Simulation summary

With r2SCAN, we obtain for Sc7HfIr16Al8 (Fm-3m) a magnetization M of 0.00 μ_B/atom.
Calculations on NaHoF4 (C2/m) with r2SCAN0 (remark: 4f levels left out) yield a calculated band gap of 10.46 eV.
With PBEsol, with HSE06's band energies, we obtain for Bi$_{2}$OS$_{2}$ (#129) (carriers: holes) a percentage of hole resistivity due to acoustic phonon scattering (rounded to the nearest 5%) of 5 % and a hole density-of-states effective mass (HSE06 bands) of 1.43 mₑ.
With r2SCAN, we obtain for ZrBe4C3 (R-3m) a ρ of 4.02 g cm⁻³, an energy relative to competing phases of 60 meV per atom, a cohesive energy of 5.87 eV per atom and a N(E$_{F}$) of 0.06 per eV per atom.
With a learned potential, at 300 K with vibrations, on a structure that the potential relaxed and DFT didn't, we obtain for HfZr$_{2}$N$_{4}$ (#227) a volume at 300 K from a machine-learned potential including vibrational effects of 13.49 Å³/atom.
With HSE06, we obtain for Na2Cr3Hf4Si3O24 (P1) a calculated band gap of 2.32 eV.
Calculations on MnPtO$_{4}$ (#18) with r2SCAN+U yield a B$_{0}$ of 233 GPa.
Calculations on Sn$_{2}$NbSe$_{2}$ (#194) with rev-vdW-DF2 yield a ρ of 6.64 g cm⁻³, an energy relative to competing phases of 36 meV per atom and a N(E$_{F}$) of 0.48 per eV per atom.
Calculations on Mg$_{4}$Hg$_{2}$CdGa (#140) with r2SCAN yield a width of the spectral range with hyperbolic behavior of 0.00 eV, a chroma in the L*a*b* color space of 2, a lightness L* of 93, a CIELAB a* of 0.00, a b* value of 2 and a lowest principal plasma energy of 6.08 eV.
With r2SCAN+rVV10, for the best-conducting or the mean polarisation, we obtain for SiC$_{2}$ (#55) a first plasmon energy E$_{p}$ (best-conducting or mean polarisation) of 2.08 eV.
Calculations on the (0 1 0) ZnInSbTe surface (#9) with r2SCAN+rVV10 yield a surface energy γ of 0.47 J/m^2.
With r2SCAN, we obtain for the (2 0 1) Cu$_{3}$Si surface (#59) a work function φ of 4.63 eV.